First-principles data

According to ωB97M-V/SMD//B3LYP-D4 with no outer waters, the aqueous [RuF(OH)3(H2O)2] complex (octahedral coordination, spin triplet) has a Wiberg index W_Ru–F of 0.46, a lowest Ru–OH WBI of 0.71, a largest Wiberg index between ruthenium and any coordinated OH⁻ of 0.74, a Ru–Ow Wiberg bond index (min) of 0.24 and a Ru–H₂O Wiberg bond order (highest value) of 0.25.
According to ωB97M-V/SMD//B3LYP-D4 with no outer waters, the aqueous species RuF(OH)5²⁻ (octahedral coordination, spin triplet) (remark: a species may have a lower form) has a Wiberg index W_Ru–F of 0.40, a lowest Ru–OH WBI of 0.51 and a largest Wiberg index between ruthenium and any coordinated OH⁻ of 0.62.
According to ωB97M-V/SMD//B3LYP-D4 with no outer waters, the aqueous [RuF2(H2O)4] complex (octahedral, S = 0) has a Wiberg index W_Ru–F of 0.34, a Ru–Ow Wiberg bond index (min) of 0.26 and a Ru–H₂O Wiberg bond order (highest value) of 0.28.